Computed values

Calculations on CuSbAs2 [I-42d] with r2SCAN+rVV10 yield an ε_1 at 633 nm of 8.5 and an imaginary part of the dielectric function at 633 nm of 17. With r2SCAN, we obtain for LiBa2Cu3Sb4 [P-4m2] an ε_1 at 633 nm of 6.2 and an imaginary part of the dielectric function at 633 nm of 6.0. With r2SCAN, we obtain for ordered CaMg0.5Zn1.5Si2 [P-4m2] an ε_1 at 633 nm of 14 and an imaginary part of the dielectric function at 633 nm of 17. Calculations on CaLaPt4 [F-43m] with r2SCAN yield an ε_1 at 633 nm of -1.6 and an imaginary part of the dielectric function at 633 nm of 22.